DFT results

HISS predicts that an O vacancy with added N near the interface of amorphous Al2O3 on bixbyite In2O3(001) (1.2 Å into the amorphous Al2O3 from interface 1) (remark: one site in one model; a lower structure may be missing; the passivant doesn't stay bonded at the defect; includes a wider rearrangement of the stack; not checked against measurements) has an energy released on capturing an isolated nitrogen atom from vacuum (E_F − E_V = 0 in bixbyite In2O3) of 7.62 eV.
DFT-r2SCAN gives a V_O–N complex near the o-HfO2(100)/a-SiO2 interface (located 0.3 Å inside the orthorhombic HfO2 layer from interface 1) (remark: one site in one model; not checked against measurements) a binding energy of N relative to a free N atom (positive if bound), charge state 0 before and after binding of 5.25 eV, a binding energy of N relative to a free N atom (positive if bound), charge state -1 before and after binding of 7.98 eV, a binding energy (positive if bound) relative to a free N atom (Fermi level at mid-gap of orthorhombic HfO2) of 5.24 eV and a binding energy (positive if bound) relative to a free N atom (Fermi level at the CBM of orthorhombic HfO2) of 7.44 eV.
DFT-HSE06 predicts that an O vacancy with added N near the interface of amorphous HfO2 on amorphous InGa3Zn2O8 (5.8 Å into the amorphous HfO2 from interface 1) (remark: one site in one model; a lower structure may be missing; includes a wider rearrangement of the stack; not checked against measurements) has an energy released on binding a free N atom, with the Fermi level at the valence-band maximum of amorphous InGa3Zn2O8 of 8.80 eV and an energy released on binding a free N atom, with the Fermi level at mid-gap of amorphous InGa3Zn2O8 of 4.51 eV.